Calculated properties

Calculations on orthorhombic ScInS$_{3}$ [Cmc2$_{1}$] (start: r²SCAN, carriers: holes) with G₀W₀@r2SCAN yield a G₀W₀ quasiparticle hole mass in the direction of smallest mass of 0.37 mₑ, a m$_{h}$* (G0W0, heaviest direction) of 1.76 mₑ, an assured m*$_{DOS}$,h (G₀W₀) of 1.12 mₑ, a p-type Fermi surface complexity factor N$_{v}$*K* from G0W0 of 1.7 and an assured hole complexity factor (G0W0) of 1.7. Calculations on monoclinic Ba$_{5}$Si$_{8}$O$_{21}$ [C2/c] (start: r²SCAN, carriers: holes) with G₀W₀@r2SCAN yield a G₀W₀ quasiparticle hole mass in the direction of smallest mass of 40.37 mₑ, an assured m*$_{DOS}$,h (G₀W₀) of 9.88 mₑ, a p-type Fermi surface complexity factor N$_{v}$*K* from G0W0 of 0.1 and an assured hole complexity factor (G0W0) of 0.1. Calculations on orthorhombic ordered Rb$_{1.5}$Na$_{0.5}$Te [Pmn2$_{1}$] (start: r²SCAN, carriers: holes) with G₀W₀@r2SCAN yield a G₀W₀ quasiparticle hole mass in the direction of smallest mass of 2.64 mₑ, a m$_{h}$* (G0W0, heaviest direction) of 17.85 mₑ, an assured m*$_{DOS}$,h (G₀W₀) of 3.03 mₑ, a p-type Fermi surface complexity factor N$_{v}$*K* from G0W0 of 0.8 and an assured hole complexity factor (G0W0) of 0.8.